Computed values

We ran spin-polarised G0W0@r²SCAN on Ni₄MgO₈ [R3̄m, No. 166] (start: r²SCAN) and found that its G0W0 quasiparticle energy of the lowest unoccupied d level measured from E_C (r2SCAN start) is 0.00 eV.
We ran spin-polarised G0W0@r²SCAN on SnNiF₄ [P1̄, No. 2] (start: r²SCAN) and found that its G0W0 quasiparticle energy of the lowest unoccupied d level measured from E_C (r2SCAN start) is 0.20 eV.
When Fe₄MnZnO₈ [F4̄3m, No. 216] (start: r²SCAN) is calculated with spin-polarised G0W0@r²SCAN, the G0W0 quasiparticle energy of the lowest unoccupied d level measured from E_C (r2SCAN start) is 0.00 eV.
When Ni₄SrO₈ [R3̄m, No. 166] (start: r²SCAN) is calculated with spin-polarised G0W0@r²SCAN, the G0W0 quasiparticle energy of the lowest unoccupied d level measured from E_C (r2SCAN start) is 0.00 eV.